First-principles data

crystal & space group & case & functional & remark & average electron effective mass [m0] & measured \\
\hline
GaAl7P8 & R3m & +1% biaxial strain in the (11-20) plane & PBEsol & doubtful & 0.33 & - \\
SnO & - & sheet, +1% uniaxial strain in its plane, at right angles to a shortest lattice vector & WC & - & 0.43 & - \\
Li$_2$TaNbO$_6$ & R3 & +3% uniaxial strain along [1-100] & PBEsol & - & 0.91 & - \\
SnGe5N8 & F-43m & +0.8% uniaxial strain along [001] & GLLB-SC & - & 0.16 & - \\
Cd$_4$CCl$_4$ & I4/mmm & - & PBEsol & - & 0.13 & - \\
BaPbSn$_2$O$_6$ & I4mm & on the lattice of BaPbTi2O6 & LDA+U & - & 0.25 & - \\
AsI$_3$ (arsenic triiodide) & R$\bar{3}$ & +1.6% uniaxial strain along [1-100] & rev-vdW-DF2 & - & 0.48 & - \\
CuTaS$_3$ & Pnma & -0.75% uniaxial strain along [001] & optB88-vdW & - & 0.83 & - \\
Mg$_2$Zn$_3$O$_5$ & R3m & -1.5% biaxial strain in the (11-20) plane & PBEsol & - & 0.23 & - \\
NaLiC$_2$ & Imm2 & - & PBE+D4 & - & 1.19 & - \\
MgCdZnSe3 & P3m1 & on the lattice of MgCdZnS3 & PBEsol & - & 0.13 & - \\
β-silicon nitride & - & - & GFN1-xTB (tight binding) & - & 1.26 & Si3N4 (amorphous): electron mass 0.5 m_e (film, approximate value) \\
monoclinic aluminum niobate & C2/m & -0.5% uniaxial strain along [100] & RPBE & doubtful & 1.39 & - \\
InGa$_3$P$_4$ & R3m & +2.4% biaxial strain in the (11-20) plane, other dimensions held & PBE & - & 0.07 & - \\
WMo$_3$S$_3$Te$_5$ & Cm & +1.2% shear strain between [010] and [001] & optB88-vdW & - & 0.65 & - \\
GeSb$_2$Se$_2$Te$_2$ & - & 2D form & PBE & - & 0.13 & - \\
Ba$_2$PbGeF$_{12}$ & C2/m & -3% uniaxial strain along [010] & PW91 & - & 1.33 & - \\
HfTi2SiO8 & Pm & +3% uniaxial strain along [010], other dimensions held & GLLB-SC & - & 1.67 & - \\
ZrTi$_3$O$_8$ & C222 & +2.4% biaxial strain in the (010) plane, other dimensions held & PW91 & - & 0.69 & - \\
NaLiCrO$_4$ & Cmcm & +4.5% shear strain between [001] and [100] & PBEsol & - & 5.55 & - \\
Sn5MgO6 & Pm & - & PBE+D3(BJ) & - & 0.39 & - \\
YAlN2 & Ima2 & - & PBE & - & 0.26 & - \\
rutile-type zinc fluoride & - & +1.5% uniaxial strain along [001] & PBE+D3 & - & 0.43 & - \\
Sn$_2$Si$_3$Ge$_5$ & Imm2 & - & r2SCAN & doubtful & 0.25 & - \\
Sc$_2$InGaO$_6$ & P$\bar{3}$m1 & +3% uniaxial strain along [11-20], other dimensions held & PBE & - & 0.28 & - \\
antifluorite beryllium carbide & - & -1.5% uniaxial strain along [111] & r2SCAN & - & 0.29 & - \\
WMoTe$_4$ & P$\bar{6}$m2 & - & LDA & - & 0.45 & - \\
BaCd$_2$P$_2$ & P$\bar{3}$m1 & - & r2SCAN & - & 0.15 & - \\
Ge$_3$Si$_{13}$ & Cm & - & GFN1-xTB (tight binding) & doubtful & 0.39 & - \\
Cs2LiVO4 & Cmc21 & -1% biaxial strain in the (001) plane & PBEsol & - & 3.58 & - \\
Hf$_3$SSe$_5$ & R3 & -0.5% biaxial strain in the (0001) plane & LDA & - & 0.43 & - \\
CdSnO3 & C2/m & - & LAK & - & 0.22 & - \\